Computed values

* a free-standing (101) film of 6 cation layers cut from tetragonal (P42/nmc) HfO2, indexed on a 3.6 × 3.6 × 5.2 Å cell, bare, doped with 1 La for Hf and 1 interstitial H per 45 Å² cell, dopants in the middle layers: LDA on r2SCAN+rVV10 geometries (remark: not checked against measurements; the doped film is only metastable) solution energy with chemical potentials set by H₂O, hexagonal La₂O₃ and monoclinic HfO₂ 0.283 eV per La, absolute value of the change in the vacuum potential jump on dopant incorporation 0.18 eV
* pristine α-Al₂O₃(0001), C atom (bonded to H, C and S; C-C 1.36 Å, C-S 1.71 Å) of intact adsorbed thiophene, 0.73 nm⁻² coverage: r2SCAN ΔSCF on r2SCAN+rVV10 geometries (remark: its lab check passed, but had no case like this) C 1s binding energy (referenced to the vacuum level of the adsorbate-free surface, calibrated to one measured line) 290.77 eV
* wurtzite AlN with Mg on 6.25% of the cation sites and compensating vacancies on 2.08% of the N sites, zero external stress, random alloy modelled by one Al₄₅Mg₃N₄₇ SQS, no domain walls: DFT (LDA) (remark: not checked against measurements) C11 360 GPa, C12 137 GPa, C13 110 GPa, C33 324 GPa, C44 105 GPa
* amorphous InGaZnO4 of low density (5.24 g/cm³), O atom (neighbours Ga at 1.85 Å (which has 4 O), Ga at 1.90 Å (5 O), In at 2.09 Å (3 O); 3.79 Å from the defect) at an O vacancy holding one H (charge -1; as H on metal; the missing O was bonded to 2 In and 2 Zn; nearest metals In at 1.5 Å, In at 2.1 Å, Zn at 2.5 Å, Zn at 2.6 Å and Ga at 3.9 Å): LAK ΔSCF on r2SCAN geometries (remark: not checked against measurements; a learned potential made the glass; metals trap two of the electrons, and in HSE06 such forms are almost never as stable as charge +1; without the cell's charged background, about 0.2 eV higher per unit of positive charge) O 1s binding energy relative to the average for oxygen in the defect-free film -0.37 eV
* elementary step CH₃CCH* → CH₃CC* + H* on the Ni-terminated (100) surface of δ-Ni₂Si (axes b < a < c): RPBE//rev-vdW-DF2 (remark: not checked against measurements) reaction energy at infinite separation of the adsorbed species 0.29 eV
* Si-C bond breaking by the HF/H₃O⁺ pair in the water-solvated Si(OH)₃-CH₃ cluster model of a low-dielectric-constant organosilicate, associative mechanism, 3 additional explicit waters, preformed etchant complex at 1 mol/L: DLPNO-CCSD(T)/CBS//B3LYP-D4 plus ωB97M-V/SMD solvation (remark: this method missed its lab check; the change with temperature is unreliable) log10 k (Eyring, per bond, k in s⁻¹, 80 °C, 1 M preassociated etchant) -13.3
* CF₃Br → CF₃ + Br (gas phase): B2GP-PLYP-D3(BJ)//ωB97X-D3(BJ) (remark: not checked against measurements) ΔE_diss(0 K) 2.85 eV
* polar orthorhombic (Pca2_1) HfO₂, Gd on 6.25% of cation sites, Si on 3.12% of cation sites, compensating O vacancies on 1.56% of O sites, zero external stress, one Hf₂₉Gd₂SiO₆₃ SQS supercell, one domain, index 1 for the long axis and 3 for the polar axis, pointing along P relative to fluorite: r2SCAN+rVV10 (remark: not checked against measurements) piezoelectric modulus d33 -1.1 pm/V, piezoelectric modulus d31 -0.7 pm/V, piezoelectric modulus d32 -1.7 pm/V, piezoelectric modulus d15 2.0 pm/V, piezoelectric modulus d24 11.1 pm/V, film piezoelectric modulus d33,f under substrate clamping, along c -1.90 pm/V
* Cl on O's site in amorphous In-Ga-Zn oxide (In:Ga:Zn = 1:3:6), mean over sites: DFT-r2SCAN (remark: a learned potential made the glass; not checked against measurements; some of its traps are shallow in r2SCAN, and may ionise in a larger cell) E_c − ε(+1/-1) -0.58 eV
* Al,Ta-codoped polar orthorhombic ZrO₂ (Pca2₁) with 3.12% Al and 3.12% Ta on the cation sites, zero stress, single Zr₃₀AlTaO₆₄ SQS, homogeneous polarization switching via Pbcm, O ions crossing the cation planes: r2SCAN+rVV10 anion switching displacement relative to the cations (mean) 0.728 Å, path-averaged dynamical charge of the anion -2.02 e
* adlayer of iPr-amd on Al/Co-terminated CoAl(110), 1.6 nm² cell, iPr-amd: N,N'-diisopropylacetamidinate: RPBE//rev-vdW-DF2 (remark: not checked against measurements; a forced packing, past saturation) ΔE_f per adsorbate at θ = 2.5 nm⁻² (ref. CH₄(g), NH₃(g), H₂(g)) 10.67 eV
* La-doped zinc-blende AlN (16.7% of cations replaced), zero pressure, one Al₄₀La₈N₄₈ SQS: HSE06 on r2SCAN+rVV10 geometries (remark: not checked against measurements) VBM relative to wurtzite, aligned at the anions 0.07 eV, conduction-band offset relative to the wurtzite phase, aligned at the anions -0.12 eV